Calculations on a neutral vacancy on the copper sublattice (VCu) (site 2 of 3) in Cu6NbWTe8 (space group P-4m2, no. 115) (32-atom cell, from the pure elements) with r²SCAN yield a defect formation energy of -0.1 eV.
Calculations on Ti3InS6 (space group R-3) with MACE-MPA-0 (machine-learned potential) (remark: without LO-TO splitting) yield a maximum zone-center phonon frequency (no LO-TO splitting) of 343 1/cm.
Calculations on iron at the vanadium position (Fe_V) in Cr3Si-type V3Au (1 in 24) with LDA (remark: doubtful: it includes the strain energy of another functional's geometry) yield a substitution energy E_sub of 0.3 eV.
Calculations on Pd3Al (space group Pm-3m, no. 221) with r²SCAN yield a VRH Poisson's ratio of 0.367, a longitudinal wave velocity of the polycrystalline aggregate of 5.075 km s⁻¹, a speed of sound (shear waves, polycrystal) of 2.322 km s⁻¹ and a Debye temperature from elastic constants of 319.2 K.
Calculations on a neutral vacancy on the scandium sublattice (VSc) (site 2 of 2) in scandium sesquisulfide (Sc2S3) (space group C2/c, no. 15) (30-atom cell, Sc-rich) with r²SCAN yield a defect formation energy of 9.2 eV.
Calculations on scandium at the yttrium position (ScY) in YPdZn (space group P31m, no. 157) (1 in 9) with PET-OMat-S (machine-learned potential) yield a substitution energy E_sub of 0.3 eV.
Calculations on NbNi2Al3 (110) (space group P4/mmm, no. 123) (4.0 Å film) with PBEsol yield a computed Eg of 0.0 eV.
Calculations on CaRuGa2 (11-20) (space group R-3m, no. 166) (8.4 Å film) with PET-MAD-S 1.6 (machine-learned potential) yield a surface energy γ of 1.3 J/m^2.
With HISS, we obtain for lanthanum at the strontium position (LaSr) (site 3 of 3) in Sr5Au4Ge (space group P4/mmm, no. 123) (1 in 20) a density of states N(E) averaged over approximately EF ± 0.4 eV of 0.495 states/eV per atom.
Experimentally, undoped HfO2 (amorphous) has a band gap of 5.7 eV (electron energy loss spectroscopy). Calculations on tungsten at the hafnium position (WHf) in tetragonal hafnium dioxide (12.5% W) with CAM-B3LYP yield a computed widest gap in the density of states around EF of 6.078 eV, a computed HOMO-LUMO gap of 6.078 eV, a net spin magnetic moment per cell of 2 μB and a maximum atom-resolved spin moment of 1.144 μB.
Calculations on indium at the tellurium position (InTe) (site 3 of 3) in monoclinic gallium(II) telluride (1 in 18) with MACE-MPA-0+D3(BJ) (machine-learned potential) yield a substitution energy E_sub of 1.6 eV.
Calculations on Ca2SCl2 (space group R-3m, no. 166) with PBEsol+D3(BJ) (remark: doubtful: it includes the strain energy of another functional's geometry) yield a ΔEf of -2.5 eV per atom.
With r²SCAN, we obtain for cobalt at the lithium position (CoLi) in elpasolite K2LiAlH6 (1 in 4) a lattice parameter along the a axis of 7.693 Å, an average of the 6 shortest interatomic distances from the doping site of 1.973 Å and a lattice volume change on a per-atom basis of -2.681 %.
With rMS-RPBEl, we obtain for Ca3Mg4 (0001) (space group P63/m, no. 176) (8.2 Å film) (remark: doubtful: it includes the strain energy of another functional's geometry) a surface energy γ of 0.5 J/m^2.
Calculations on the (100) surface of Sr4CaS5 (space group I4/mmm) (6.3 Å film) with r²SCAN+rVV10 yield an ionisation energy of 3.9 eV.
Calculations on a (100) surface slab of Fe2Pd3Ni (about 12 Å thick ({112} on the underlying tetragonal axes), with Mn for the outermost Fe) with BLYP yield a work function of 3.6 eV.
In the lab, Ag (Fm-3m) shows a mean surface energy of 1.14 J/m² (crystal-vapor). With HSE06, we obtain for hcp elemental silver (10-11) (space group P63/mmc, no. 194) (4.4 Å film) (remark: doubtful: it includes the strain energy of another functional's geometry) a surface energy γ of 0.8 J/m^2.
Calculations on Mo4Se5Te3 (space group Cm) with r²SCAN+D3(BJ) yield a lattice parameter along the a axis of 27.52 Å, a cell parameter along the b axis of 3.387 Å, a c-axis lattice parameter of 5.863 Å and a cell angle beta (conventional cell) of 102.3 deg.
Calculations on Zn2Al3 (11-20) (space group P-3m1, no. 164) (9.8 Å film) with HSE06 (remark: doubtful: it includes the strain energy of another functional's geometry) yield a surface energy γ of 0.9 J/m^2.
With PBEsol, we obtain for Nb2Ru (10-10) (space group P-3m1, no. 164) (15.6 Å film) a density of states N(E) averaged over approximately EF ± 0.2 eV of 0.735 states/eV per atom.
With optB88-vdW, we obtain for a neutral vacancy on the lithium sublattice (VLi) in LiBa2PtO6 (space group Fm-3m, no. 225) (40-atom cell, from the pure elements) (remark: doubtful: it includes the strain energy of another functional's geometry) a defect formation energy of 4.9 eV.
With HSE06, we obtain for CaCu2As2 (space group Cmme, no. 67) a density of states N(E) averaged over approximately EF ± 0.4 eV of 0.213 states/eV per atom.
Calculations on TaWMo2C4 (11-20) (space group P3m1, no. 156) (5.8 Å film) with HSE06 yield a density of states N(E) averaged over approximately EF ± 0.2 eV of 0.405 states/eV per atom.
Calculations on KCuTe (space group P-6m2) with HSE06 yield a ΔEf of -0.8 eV per atom.